Computed values

## 4H-SiC (P63mc), Re on Si's site, 4H polytype, charge 0, spin 1/2, on the hexagonal site of Si, about Cs symmetry, nucleus: Si with 4 C at 1.88 to 1.90 Å, 3.12 Å from the atom with the most spin, mean of 2 alike
r2SCAN on HSE06 geometries results
remark: a mean over unlike nuclei or directions
integrated spin magnetization in the atom's Voronoi volume: 0.006 electrons

## H interstitial defect in amorphous SnO₂, EF at CBM, ½H₂ as reference state, 156-atom structure no. 1
r²SCAN results
remark: a learned potential made the glass; not checked against measurements; the trap may ionise in a larger cell; includes a lasting rearrangement of the glass
formation energy of the charge -1 defect at its most stable site as an OH group with two electrons trapped alongside: -0.41 eV

## hydroxylated m-HfO₂(1̄11) with 2.3 terminal OH, 2.3 bridging OH and 2.3 H₂O per nm², reaction O-H* + AlCl3 → O-AlCl2* + HCl (first ligand exchange), lateral cell size 1.31 nm²
HSE06-D3(BJ)//r2SCAN+rVV10 results
computed band gap of the thin slab before the reaction step (surface states included): 5.85 eV
vacuum-referenced highest occupied level of the unreacted slab: -7.28 eV
pre-reaction slab LUMO (vs. vacuum): -1.43 eV

## silicon dangling bond with two Si neighbors and one O neighbor, near the interface between Si(001) and HfO₂, 0.6 Å into the Si from interface 2, the lower (001) face of Si against HfO2, total charge 0, reaction: among the atoms of Si-F + H2O, a step that breaks Si-F, Hf-O, O-Hf, Hf-O and O-H and forms Si-O, O-Hf, O-H, Hf-F and Hf-O
RPBE results
remark: one path at one site in one model; an end point may not be fully relaxed; the products have a lower arrangement; not checked against measurements
product-state energy referenced to the isolated neutral passivated defect and gaseous H₂O: 1.29 eV

## surface scission of the Co–CH₃CH(CH₃)NC(CH₂)NCH(CH₃)CH₃ bond, Co(CH₃CH(CH₃)NC(CH₂)NCH(CH₃)CH₃)* → Co* + CH₃CH(CH₃)NC(CH₂)NCH(CH₃)CH₃*, on CoSi₂(110) with mixed Co/Si termination
optB88-vdW//rev-vdW-DF2 results
remark: this method puts whole depositions too far uphill
reaction energy E_rxn, non-interacting separate adsorbates: -0.44 eV

## non-crystalline In–Ga–Zn oxide with [In]:[Ga]:[Zn] = 1:3:2, In atom (with a share of the trapped electrons; neighbours O at 2.06, 2.24 and 2.30 Å; nearest metal In at 2.91 Å; 1.34 Å from the defect) at an O vacancy (charge 0; the missing O was bonded to 2 In and 1 Ga; nearest metals In at 1.3 Å, In at 1.8 Å, Ga at 2.9 Å, Zn at 3.3 Å and Zn at 3.5 Å)
r²SCAN results
remark: not checked against measurements; a learned potential made the glass; with the core hole its sign may differ
initial-state ΔBE(In 1s) vs. the In mean in the defect-free film: 0.36 eV
In 1s binding energy shift without final-state effects, relative to the same atom in the absence of the defect: 0.45 eV

## short-circuited Ru(0001)/Pca2_1-HfO₂(111)/Ru(0001) heterostructure, 6 cation planes thick, hcp Ru strained to fit the film, abrupt single-domain model, polarization counted from cubic fluorite, with 1/2 H added for each outermost cation at its top interface, polarized away from the top interface, at the interface that the polarization points away from
r2SCAN+rVV10 results
remark: not checked against measurements
number of contacts from film Hf to electrode Ru, normalized by interface area: 26.7 per nm²
length of the shortest contact between hafnium in the film and ruthenium in the electrode: 3.10 angstrom
interatomic distance averaged over Hf(film)···Ru(electrode) contacts: 3.49 angstrom

## parallel bilayer of CdI2-type ZnBr2 on SnSe2 sliding from AbC AbC to AbC BcA stacking, site letters run upward, cations lowercase and anions uppercase, layers constrained to equal in-plane lattice constants
DFT-LDA results
remark: not checked against measurements
cell parameter a: 3.721 angstrom
Δ(V_vac,top − V_vac,bottom): -22.1 mV
magnitude of ΔP_2D/2 on switching (out-of-plane dipole per unit area): 0.098 pC/m
interlayer sliding barrier out of the AbC AbC stacking: 18.50 meV per unit cell
sliding barrier per area out of AbC AbC stacking: 1.543 meV Å⁻²
barrier for layer sliding away from the AbC BcA registry: 7.21 meV per unit cell